Calculated properties

DFT (LDA) run on hexagonal Se2 Sn1 Zn1 (P63mc, No. 186), ultrathin sheet, 1 layer (remark: doubtful: it includes the strain energy of another functional's geometry) finished: heat of formation = -0.3 eV atom⁻¹
DFT (r2SCAN) run on tetragonal Cu1 Ga2 Pd3 (P4/mmm, No. 123) finished: lattice parameter a = 3.142 Å, unit-cell parameter c = 8.515 Å
DFT (r2SCAN) run on monoclinic Ge8 S1 Se2 Te5 (Pm, No. 6), neutral sulfur antisite on the selenium site (SSe) (6-fold site), 32-atom cell, from the pure elements finished: formation energy = 0.0 eV
hybrid DFT (HSE06) run on hexagonal Cu1 Ge2 Mg3 Y3(10-10) surface (P-62m, No. 189), 18.6 Å film (remark: doubtful: it includes the strain energy of another functional's geometry) finished: surface energy σ = 1.3 J/m2
hybrid DFT (HSE06) run on rocksalt PbSe (Fm-3m, No. 225), rhodium incorporated on the lead sublattice (RhPb), 1 in 16 finished: theoretical energy separation between the highest filled and lowest empty states = 0.000 eV, net spin magnetization integrated over the cell = 0.995 μB, maximum local spin moment = 0.721 μB
DFT (PBEsol) run on monoclinic Ca1 Cu8 Zn4 (C2/m, No. 12), mercury incorporated on the zinc sublattice (HgZn), 1 in 8 finished: DOS within ~0.4 eV of EF = 0.352 states/eV per atom
r2SCAN-L run on orthorhombic Rh2 Ta1 (Pnma, No. 62) (remark: doubtful: it includes the strain energy of another functional's geometry) finished: heat of formation = -0.6 eV atom⁻¹
r2SCAN+SOC run on L12 VRh3, silicon incorporated on the vanadium sublattice (Si_V), 1 in 8 finished: DOS within ~0.4 eV of EF = 0.660 states/eV per atom
PET-OMat-S+D3(BJ) (machine-learned potential) run on orthorhombic Br4 Cs1 Cu2 Li1 (I222, No. 23) finished: mean atomic volume = 30 Å3/atom
hybrid DFT (HSE06) run on orthorhombic C1 Sc4 Se3 (Cmmm, No. 65), neutral missing scandium atom (VSc) (12-fold site), 32-atom cell finished: DOS within ~0.4 eV of EF = 0.256 states/eV per atom
BEEF-vdW run on NbPtCu (P-6m2), (11-20) surface, 6.5 Å film finished: DOS within ~0.2 eV of EF = 0.862 states/eV per atom
DFT (PBEsol) run on hexagonal Mg9 Si5 (P63/m, No. 176), aluminum incorporated on the magnesium sublattice (AlMg) (11-fold site), 1 in 18 finished: DOS within ~0.4 eV of EF = 0.186 states/eV per atom